Calculated properties

| formula | functional | thermal trap depth of the first electron [eV] | optical depth of the first trapped electron [eV] | defect correlation energy U [eV] | E_bind [eV] |
|---|---|---|---|---|---|
| HfO₂ with 4-fold coordinated nitrogen next to tin and niobium for Δμ(O) = −3 eV | VASP (PBEsol, Makov-Payne) | 0.701 | 1.32 | 0.371 | 0.946 |